Compound, Space group, System, Method, Remark, Result
V2Ru3Ge2, R3m, "(11-20) surface, 4.1 Å film", PBEsol, -, E_vac − EF 4.52 eV
Cd2ZnS3, Cc, -, HSE06, -, calculated electronic band gap 2.40 eV
intermetallic Sc6IrCo5 (010), Cmmm, 6.6 Å film, BEEF-vdW, doubtful: it includes the strain energy of another functional's geometry, surface energy σ 1.85 J m⁻²
Cd7HgSe7Te, P3m1, -, HSE12, -, calculated largest Eg near the Fermi energy 0.913 eV; calculated highest occupied to lowest unoccupied eigenvalue gap 0.913 eV
D022 TaAl3, -, "La_Ta center, 1 in 9", HSE06, -, substitution energy 2.18 eV
HfTiTa2Pt2S12, P1, -, LDA, -, DOS near EF (about ±0.4 eV) 0.381 states/eV per atom
Sr2Zn2BiAsF2, Imma, -, HISS, doubtful: it includes the strain energy of another functional's geometry, excess enthalpy over a mechanical mixture of P4/nmm SrZnBiF and P4/nmm SrZnAsF 16.58 meV/atom
strontium calcium sulfide SrCa4S5, C2/m, "(110) facet, 11.4 Å film", HISS, doubtful: it includes the strain energy of another functional's geometry, surface energy σ 1.13 J m⁻²